KW2O6 (Fm-3m) was studied in r2SCAN, where its plasma frequency anisotropy ω$_p$,mid/ω$_p$,max along the principal axes equals 1, its imaginary part of the interband dielectric function averaged over 800–2500 nm equals 0.3, its volume-normalized absorption cross-section of a small spherical particle in water, averaged over λ = 700–1350 nm equals 46.9 μm² per μm³ and its volume-normalized absorption cross-section of a small spherical particle in water, averaged over λ = 400–700 nm equals 2.8 μm² per μm³.
Within r2SCAN, Cs$_2$Cd$_3$PbBi$_4$ (No. 115) (remark: only rough, in a semimetal) is found to have a plasma frequency anisotropy ω$_p$,mid/ω$_p$,max along the principal axes of 0.97.
Within r2SCAN, NaHg (Cmcm) is found to have a plasma frequency anisotropy ω$_p$,mid/ω$_p$,max along the principal axes of 0.98.
Within r2SCAN, NaPtB (No. 187) is found to have a plasma frequency anisotropy ω$_p$,mid/ω$_p$,max along the principal axes of 1 and an a* − b* of 53.